First-principles data

r2SCAN predicts that hexagonal Na3Li2Ge3 in #193 has an intermediate-to-maximum principal plasma frequency ratio of 0.49, a solar absorptance of a flat surface of 42 %, a visible light transmittance of a film 10 nm thick of 41 %, a LSPR quality factor −ε′/ε″ (λ = 532 nm) of 0.48, a reflectance R at λ = 532 nm of 50 % and a polarised reflectance contrast ΔR at 532 nm of 21 points. r2SCAN predicts that tetragonal MgTi3N4 in #139 has an intermediate-to-maximum principal plasma frequency ratio of 1, a solar absorptance of a flat surface of 47 %, a visible light transmittance of a film 10 nm thick of 68 %, a LSPR quality factor −ε′/ε″ (λ = 633 nm) of 0.01, a reflectance R at λ = 633 nm of 24 % and a polarised reflectance contrast ΔR at 633 nm of 25 points. r2SCAN predicts that tetragonal Pd3CuZn5 in #107 has an intermediate-to-maximum principal plasma frequency ratio of 1, a solar absorptance of a flat surface of 24 %, a visible light transmittance of a film 10 nm thick of 41 %, a LSPR quality factor −ε′/ε″ (λ = 633 nm) of 1.49, a reflectance R at λ = 633 nm of 77 % and a polarised reflectance contrast ΔR at 633 nm of 4 points. r2SCAN predicts that LuY6SbSe7 in F-43m has an intermediate-to-maximum principal plasma frequency ratio of 1, a solar absorptance of a flat surface of 58 %, a visible light transmittance of a film 200 nm thick of 11 %, a LSPR quality factor −ε′/ε″ (λ = 555 nm) of 0.00, a reflectance R at λ = 555 nm of 10 % and a polarised reflectance contrast ΔR at 555 nm of 0 points. r2SCAN gives Ba4InO in Cmcm (remark: only rough, in a semimetal) an intermediate-to-maximum principal plasma frequency ratio of 0.91. r2SCAN gives hexagonal yttrium disilicide an intermediate-to-maximum principal plasma frequency ratio of 1, a solar absorptance of a flat surface of 30 %, a visible light transmittance of a film 10 nm thick of 21 %, a LSPR quality factor −ε′/ε″ (λ = 633 nm) of 0.85, a reflectance R at λ = 633 nm of 71 % and a polarised reflectance contrast ΔR at 633 nm of 26 points. r²SCAN+rVV10 gives rhombohedral HfSn3S6 in #160 an intermediate-to-maximum principal plasma frequency ratio of 1, a solar absorptance of a flat surface of 68 %, a visible light transmittance of a film 200 nm thick of 2 %, a LSPR quality factor −ε′/ε″ (λ = 555 nm) of 0.00, a reflectance R at λ = 555 nm of 24 % and a polarised reflectance contrast ΔR at 555 nm of 11 points. r2SCAN gives monoclinic Li3BeC2 in #8 an intermediate-to-maximum principal plasma frequency ratio of 0.97, a solar absorptance of a flat surface of 62 %, a visible light transmittance of a film 10 nm thick of 69 %, a LSPR quality factor −ε′/ε″ (λ = 633 nm) of 0.00, a reflectance R at λ = 633 nm of 26 % and a polarised reflectance contrast ΔR at 633 nm of 13 points. r2SCAN gives rhombohedral Hf2CN in #166 an intermediate-to-maximum principal plasma frequency ratio of 1, a solar absorptance of a flat surface of 37 %, a visible light transmittance of a film 10 nm thick of 70 %, a LSPR quality factor −ε′/ε″ (λ = 633 nm) of 0.93, a reflectance R at λ = 633 nm of 54 % and a polarised reflectance contrast ΔR at 633 nm of 10 points. r2SCAN gives tetragonal CaMg4HgSi in #123 an intermediate-to-maximum principal plasma frequency ratio of 1, a solar absorptance of a flat surface of 43 %, a visible light transmittance of a film 10 nm thick of 23 %, a LSPR quality factor −ε′/ε″ (λ = 300 nm) of 0.85, a reflectance R at λ = 300 nm of 60 % and a polarised reflectance contrast ΔR at 300 nm of 10 points. r2SCAN predicts that Sc3Si5 in P-62m has an intermediate-to-maximum principal plasma frequency ratio of 1, a solar absorptance of a flat surface of 41 %, a visible light transmittance of a film 10 nm thick of 17 %, a LSPR quality factor −ε′/ε″ (λ = 633 nm) of 0.00, a reflectance R at λ = 633 nm of 54 % and a polarised reflectance contrast ΔR at 633 nm of 3 points. r2SCAN gives orthorhombic Rh2Ir in #71 an intermediate-to-maximum principal plasma frequency ratio of 0.92, a solar absorptance of a flat surface of 18 %, a visible light transmittance of a film 10 nm thick of 9 %, a LSPR quality factor −ε′/ε″ (λ = 633 nm) of 0.93, a reflectance R at λ = 633 nm of 80 % and a polarised reflectance contrast ΔR at 633 nm of 1 points.